DFT results

[r2SCAN] tetragonal La2SnO2 (space group I4/mmm, No. 139): reflectance contrast between polarisations at 633 nm = 14 points, avg. imaginary dielectric constant from band-to-band transitions (800–2500 nm) = 1.0, mean absorption cross section per unit volume of a small sphere in water at wavelengths from 700 to 1350 nm = 27.2 μm² per μm³, mean absorption cross section per unit volume of a small sphere in water at wavelengths from 400 to 700 nm = 6.2 μm² per μm³